Compound & Space group & System & Method & Remark & Result \\
\hline
(100) AuCuAl4 surface & #97 & slab thickness = 9.2 Å & DFT (PBEsol) & - & mean nearest-neighbour distance 2.510 angstrom; geometric slab thickness excluding atomic radii 7.349 angstrom; smallest interatomic separation 2.458 angstrom \\
(010) ordered TiSi0.5Ge0.5 surface & #187 & slab thickness = 3.5 Å & DFT (PBE) & - & work function Φ 4.17 eV \\
ZrMoCS & #187 & - & DFT (PBEsol) & - & mean density of states in a window of roughly ±0.4 eV centred on EF 0.500 states/eV per atom \\
(110) alpha-CsCl surface & #221 & slab thickness = 8.6 Å & PET-OMAD-S (machine-learned potential) & - & surface energy σ 0.16 J/m2 \\
KCl & - & (110) film, about 8 Å thick, with Rb for the outermost K & HSE06 hybrid DFT & - & calculated energy gap 5.22 eV \\
ordered Ga0.5Al0.5P0.25Sb0.75 & #160 & neutral vacant phosphorus site (Va_P), 32-atom supercell, elemental reference states & DFT-LDA & doubtful: it includes the strain energy of another functional's geometry & formation enthalpy 2.59 eV \\
SiS2 & - & selenium at the sulfur position (Se_S) in a sheet, on 1 of 24 sublattice sites & PBE+D4 & doubtful: it includes the strain energy of another functional's geometry & ΔE_sub 0.64 eV \\
TiS2 & P-3m1 & sheet, 2 layers & DFT-LDA & - & energy of cleavage 0.38 J/m2 \\